Simulation summary

With r2SCAN+D4, we obtain for an orthorhombic BiTe3(010) slab [Cmcm, no. 63] a WF of 5.05 eV.
Calculations on trigonal LuTe2 [P-3m1, no. 164] with rev-vdW-DF2 yield an E_f of -0.93 eV atom⁻¹.
Calculations on tetragonal BaLa3Sb2 [P4/nmm, no. 129] with r2SCAN+rVV10 yield an E_f of -1.07 eV atom⁻¹.
Calculations on RbAl6Si2F27 [R32] with r2SCAN yield a G of 38 GPa and a Young's modulus of elasticity of 88 GPa.
With r2SCAN+U, we obtain for K2Ba2Ni3TeO12 [P-3m1] an E_f of -1.60 eV atom⁻¹.
Calculations on a tetragonal Hf4N5(100) slab [I4/m, no. 87] with r2SCAN yield a WF of 2.19 eV.
With r2SCAN, we obtain for a cubic Al3Co4Zn(211) slab [Im-3m, no. 229] (ISPIN = 1) a WF of 4.63 eV.
With r2SCAN, we obtain for interstitial H in Lu5Pd2Cu [I4/mcm] a H-induced change in net cell magnetic moment (one atom added) of 0.00 μB.
With HSE06, we obtain for cubic double perovskite Ba2O6UZn a calculated smallest direct gap of 3.73 eV, a calculated Eg (with SOC) of 3.37 eV, a crystallographic density Dx of 7.58 g/cm³ and an energy above the convex hull of competing phases of 39 meV atom⁻¹.
With HSE06+D3, we obtain for Ba2Sr2Cu2MgScO5TeSeF [P4/nmm] a calculated smallest direct gap of 2.46 eV, a calculated Eg (with SOC) of 2.29 eV and an energy above the convex hull of competing phases of 45 meV atom⁻¹.
Calculations on a monoclinic BCLa2(10-2) slab [P21/m, no. 11] with r2SCAN yield a WF of 2.67 eV.
Calculations on LiBa2Mg2Al5N8 [P-1] with HSE06 yield a calculated Eg (with SOC) of 3.56 eV, a crystallographic density Dx of 4.30 g/cm³ and an energy above the convex hull of competing phases of 8 meV atom⁻¹.
Calculations on Lu2Ge2O7 [P41212] with r2SCAN yield a crystallographic density Dx of 7.29 g/cm³ and an atomization energy per atom of 6.12 eV atom⁻¹.
With r2SCAN, we obtain for orthorhombic AgAlBiCaY4 [Ima2, no. 46] a K0 of 54 GPa.
Calculations on TmAu3 [I4/mmm] with LDA yield an E_f of -0.74 eV atom⁻¹.
Calculations on a hexagonal Co5Th(11-20) slab [P6/mmm, no. 191] with r2SCAN yield a WF of 3.83 eV.